Calculated properties

LaY2As3 (Immm) by r2SCAN+rVV10 → interband ε2 at 0.5 eV 1.5, interband ε2 at 0.75 eV 6.4, interband ε2 at 1 eV 8.9, interband ε2 at 1.25 eV 9.6, interband ε2 at 1.5 eV 11, interband ε2 at 2 eV 9.4
YMgPt2 (P4/mmm) by DFT-r2SCAN → interband ε2 at 0.5 eV 78, interband ε2 at 0.75 eV 52, interband ε2 at 1 eV 33, interband ε2 at 1.25 eV 16, interband ε2 at 1.5 eV 19, interband ε2 at 2 eV 9.5
Ni7Rh (Fm-3m) by DFT-r2SCAN → interband ε2 at 0.5 eV 65, interband ε2 at 0.75 eV 42, interband ε2 at 1 eV 38, interband ε2 at 1.25 eV 38, interband ε2 at 1.5 eV 33, interband ε2 at 2 eV 26
manganese diselenide (MnSe2) (Cmce) by r2SCAN+rVV10 → interband ε2 at 0.5 eV 5.4, interband ε2 at 0.75 eV 9.9, interband ε2 at 1 eV 21, interband ε2 at 1.25 eV 23, interband ε2 at 1.5 eV 17, interband ε2 at 2 eV 13
PuAgCd (P-6m2) by DFT-r2SCAN → interband ε2 at 0.5 eV 41, interband ε2 at 0.75 eV 50, interband ε2 at 1 eV 40, interband ε2 at 1.25 eV 32, interband ε2 at 1.5 eV 28, interband ε2 at 2 eV 23
Y5In2As (I4/mcm) by DFT-r2SCAN → interband ε2 at 0.5 eV 38, interband ε2 at 0.75 eV 24, interband ε2 at 1 eV 25, interband ε2 at 1.25 eV 27, interband ε2 at 1.5 eV 27, interband ε2 at 2 eV 15
Nb2V4C3P3 (C2/c) by DFT-r2SCAN → interband ε2 at 0.5 eV 52, interband ε2 at 0.75 eV 43, interband ε2 at 1 eV 37, interband ε2 at 1.25 eV 29, interband ε2 at 1.5 eV 27, interband ε2 at 2 eV 20
AuCr4S8 (F-43m) by DFT-r2SCAN → interband ε2 at 0.5 eV 34, interband ε2 at 0.75 eV 23, interband ε2 at 1 eV 11, interband ε2 at 1.25 eV 4.2, interband ε2 at 1.5 eV 5.2, interband ε2 at 2 eV 3.8
InSnSe2 (R-3m) by r2SCAN+rVV10 → interband ε2 at 3 eV 25, interband ε2 at 5 eV 6.0
filled skutterudite SrRu4P12 by DFT-r2SCAN → interband ε2 at 3 eV 13, interband ε2 at 5 eV 16
Sc3PTe2 (C2/c) by DFT-r2SCAN → interband ε2 at 3 eV 8.4, interband ε2 at 5 eV 9.7
LaTiAsO2 (Cmcm) by DFT-r2SCAN → interband ε2 at 3 eV 11, interband ε2 at 5 eV 5.4